First-principles data

Formula; Case; Method; Force on N at 37.02 fs (positive back toward the surface) [eV/Å]; Force on N at 48.81 fs (positive back toward the surface) [eV/Å]; Force on N at 60.76 fs (positive back toward the surface) [eV/Å]; Force on N at 77.08 fs (positive back toward the surface) [eV/Å]
TiN(111), with a full layer of F in the places of the next N; recoil ejection of N from the surface, single recoil event of 17.59 eV, N knocked outward at 0° to the surface normal, starting 2.45 Å below the highest atom, 6 N-Ti bonds to the substrate, 0.93 nm² supercell at 0 K; r2SCAN molecular dynamics; 1.88; 0.91; 0.53; 0.20